{"compound": "VFe₂Co", "space_group": "P4/mmm", "method": "PBEsol", "remark": "doubtful", "lowest ω_opt(Γ) (< 0 if imaginary) [1/cm]": 158.6}
{"compound": "In₅P₄As", "space_group": "R3m", "method": "PBE", "lowest ω_opt(Γ) (< 0 if imaginary) [1/cm]": 35.41}
{"compound": "Pd2Cu3", "space_group": "R-3m", "method": "PET-OMat-S (machine-learned potential)", "lowest ω_opt(Γ) (< 0 if imaginary) [1/cm]": 59.84}
{"compound": "Pd2Ni5", "space_group": "C2/m", "method": "PET-OMat-S (machine-learned potential)", "lowest ω_opt(Γ) (< 0 if imaginary) [1/cm]": 112.8}
{"compound": "NbMo₂", "space_group": "P3̄m1", "method": "PET-MAD-S 1.6 (machine-learned potential)", "lowest ω_opt(Γ) (< 0 if imaginary) [1/cm]": 86.52}
{"compound": "Al₃P₂As", "space_group": "Imm2", "method": "PBE", "lowest ω_opt(Γ) (< 0 if imaginary) [1/cm]": 110.9}
{"compound": "Bi₄S₃Te₃", "space_group": "Cm", "method": "MACE-MPA-0 (machine-learned potential)", "lowest ω_opt(Γ) (< 0 if imaginary) [1/cm]": 30.02}
{"compound": "Al5GaN6", "space_group": "P31m", "method": "PBEsol", "lowest ω_opt(Γ) (< 0 if imaginary) [1/cm]": 201.4}
{"compound": "Sc2VN3", "space_group": "P-3m1", "method": "r2SCAN+D3(BJ)", "lowest ω_opt(Γ) (< 0 if imaginary) [1/cm]": 175.0}
{"compound": "TiVO₄", "space_group": "I4̄m2", "method": "PET-OMat-S (machine-learned potential)", "lowest ω_opt(Γ) (< 0 if imaginary) [1/cm]": 88.50}
{"compound": "RhPbBi", "space_group": "Ima2", "method": "PET-OMAD-S (machine-learned potential)", "lowest ω_opt(Γ) (< 0 if imaginary) [1/cm]": 56.66}
{"compound": "Sb₂SSeTe", "space_group": "R3m", "method": "PET-MAD-S 1.6+D3(BJ) (machine-learned potential)", "lowest ω_opt(Γ) (< 0 if imaginary) [1/cm]": 59.83}
{"compound": "InAlPSb", "space_group": "P3m1", "method": "PET-OMat-S (machine-learned potential)", "lowest ω_opt(Γ) (< 0 if imaginary) [1/cm]": 47.90}
{"compound": "Zn₅S₃SeTe", "space_group": "Imm2", "method": "PET-MAD-S 1.6+D3(BJ) (machine-learned potential)", "lowest ω_opt(Γ) (< 0 if imaginary) [1/cm]": 51.18}
{"compound": "GaAlAsSb", "space_group": "R3m", "method": "PBEsol", "lowest ω_opt(Γ) (< 0 if imaginary) [1/cm]": 48.06}
{"compound": "Ga₂Al₃As₄Sb", "space_group": "R3m", "method": "MACE-MPA-0 (machine-learned potential)", "lowest ω_opt(Γ) (< 0 if imaginary) [1/cm]": 38.15}